Ge_2Si≡Ge• defect near the interface of SiO2 on unstrained Si0.25Ge0.75(001), 0.5 Å into the Si0.25Ge0.75 from interface 2, total charge -1, reaction: Ge-H + H in a bond of the channel → bare Ge + H2 / DFT-HSE06 (remark: one path at one site in one model; the bonds that change differ from those named; the products have a lower arrangement; this method missed its lab check) / energy of the final state relative to the neutral dangling bond alone, H2 in the gas and an electron at the conduction edge of Si0.25Ge0.75: -0.01 eV